Within DFT-PBEsol, the hafnium tantalum zirconium silicide HfTaZr2Si4 [Pmmm, orthorhombic] is found to have a ρ of 8.040 g/cm^3, a mean nearest-neighbour (NN) spacing of 2.668 Å, a unit-cell parameter a of 3.797 Å, a unit cell dimension b of 4.710 Å, a cell parameter along the c axis of 7.557 Å and a mean Zr-site bond distance (CN = 12) of 2.908 Å.
Within hybrid DFT (HSE06), a sheet of BN (+0.8% biaxial strain in its plane) is found to have a theoretical VBM–CBM gap of 5.63 eV.
the titanium platinum silicide TiPtSi [F-43m, cubic] ((001)-plane biaxial strain: -2.4%) was studied in PBE0, where its theoretical VBM–CBM gap equals 2.19 eV.
InGa3Al3N7 [Cm] was studied in PET-OMAD-S (machine-learned potential), where its wavenumber of the lowest-lying optical phonon at the Brillouin zone centre (negative if imaginary) equals 97.68 cm^-1.
GeSi2 [I-4m2, tetragonal] was studied in Tersoff (force field), where its cell volume per atom equals 20.8 A^3/atom.
AuIn [Cmmm] (at 1.5 GPa) was studied in DFT-PBE, where its theoretical VBM–CBM gap equals 0.00 eV. In experiments on AuIn (phase not stated) at ambient pressure, the band gap is 0 eV (a metal, no gap).
Within SCAN, zirconium mononitride (ZrN) [P63/mmc, hexagonal] (initial space group P63/mmc) (remark: doubtful) is found to have an average band velocity magnitude at EF of 4.752 10⁵ m/s.
ZrSiC2 [R3m, rhombohedral] was studied in DFT (r2SCAN), where its electron effective mass equals 0.52 mₑ.
Ba2TiSnO6 [Amm2] was studied in PBEsol+U (remark: doubtful), where its direction-averaged hole mass mh (harmonic mean) equals 1.134 mₑ.
Within DFT (r2SCAN), Cd4BeSe2Te3 [Cm, monoclinic] is found to have a cell volume per atom of 29.8 A^3/atom.
cubic germanium monotelluride was studied in DFT-PBE, where its theoretical VBM–CBM gap equals 0.38 eV. When GeTe (amorphous) is measured, the optical gap is 0.7 eV (298 K, Tauc gap).
Pb2GeSTe2 [P3m1, trigonal] was studied in DFT-PBEsol, where its enthalpy of formation equals -0.30 eV per atom.